DFT results

AcCuPu2N4 (Cmcm); hybrid DFT (HSE06); calculated VBM–CBM gap 0.63 eV
TlTa3O6(SeO3)2 (P-3m1); DFT (r2SCAN); slope of Eg versus pressure 18.2 meV/GPa; calculated ∂Eg/∂(ln V) -0.83 eV; calculated change in the smallest direct energy gap per unit volumetric strain -0.73 eV; bulk modulus (K) 45.8 GPa